Simulation summary

| compound | symmetry | method | result |
|---|---|---|---|
| AlGaMn2Si2 | P4mm | HSEsol | optical dielectric constant 17.41; lowest zone-centre optical mode frequency 159 cm⁻¹; maximum zone-center phonon frequency with LO-TO splitting 534 cm⁻¹ |
| SrLiAsO4 | P6_3 | r2SCAN | optical dielectric constant 2.84; lowest zone-centre optical mode frequency 64 cm⁻¹; maximum zone-center phonon frequency with LO-TO splitting 909 cm⁻¹; mean infrared-active phonon frequency 124 cm⁻¹ |
| Be3SrO4 | P-62c | r2SCAN | optical dielectric constant 2.98; lowest zone-centre optical mode frequency 98 cm⁻¹; maximum zone-center phonon frequency with LO-TO splitting 1109 cm⁻¹; mean infrared-active phonon frequency 225 cm⁻¹ |
| Bi3S4Cl | P2_1/m | r2SCAN | optical dielectric constant 8.82; lowest zone-centre optical mode frequency 10 cm⁻¹; maximum zone-center phonon frequency with LO-TO splitting 309 cm⁻¹; mean infrared-active phonon frequency 14 cm⁻¹ |
| BiCdSiS4 | P4/nnc | r2SCAN | optical dielectric constant 5.95; lowest zone-centre optical mode frequency 21 cm⁻¹; maximum zone-center phonon frequency with LO-TO splitting 534 cm⁻¹; lowest polar phonon frequency 47 cm⁻¹; birefringence Δn at zero frequency 1.52 |
| TiHfNi2La4O12 | P-1 | HSE06, on the structure from r2SCAN+U | optical dielectric constant 4.72 |
| chromium orthovanadate | Pmn2_1 | HSE06, on the structure from r2SCAN+U | optical dielectric constant 6.97 |
| RuSn2In4Si2O9 | I4/mmm | r2SCANh | optical dielectric constant 5.59; lowest zone-centre optical mode frequency 56 cm⁻¹; maximum zone-center phonon frequency with LO-TO splitting 911 cm⁻¹ |
| lithium tungsten oxide | C2/m | r2SCANh | optical dielectric constant 3.94; lowest zone-centre optical mode frequency -204 cm⁻¹; maximum zone-center phonon frequency with LO-TO splitting 914 cm⁻¹ |
| ZnCu2SiTe2S2 | C2 | r2SCANh | optical dielectric constant 7.85; lowest zone-centre optical mode frequency 69 cm⁻¹; maximum zone-center phonon frequency with LO-TO splitting 494 cm⁻¹ |
| Nb2CaO4 | Pbcm | HSE06 | optical dielectric constant 7.73; lowest zone-centre optical mode frequency 34 cm⁻¹; maximum zone-center phonon frequency with LO-TO splitting 745 cm⁻¹ |
| Ti3PbO7 | R-3m | HSE06 | optical dielectric constant 6.03; lowest zone-centre optical mode frequency -189 cm⁻¹; maximum zone-center phonon frequency with LO-TO splitting 836 cm⁻¹ |
| Bi3NaS5 | P-1 | HSEsol | optical dielectric constant 9.52; lowest zone-centre optical mode frequency 20 cm⁻¹; maximum zone-center phonon frequency with LO-TO splitting 284 cm⁻¹ |
| columbite-type manganese metavanadate | - | PBEsol+U | optical dielectric constant 7.93; lowest zone-centre optical mode frequency 70 cm⁻¹; maximum zone-center phonon frequency with LO-TO splitting 868 cm⁻¹; birefringence Δn at zero frequency 1.30; lowest polar phonon frequency 118 cm⁻¹ |
| BeMgF4 | Cmcm | r2SCAN | optical dielectric constant 1.92 |
| Zr4Hf3CeO16 | I-4m2 | r2SCAN | optical dielectric constant 5.25; wavenumber of the softest optical phonon 72 cm⁻¹; maximum zone-center phonon frequency with LO-TO splitting 732 cm⁻¹ |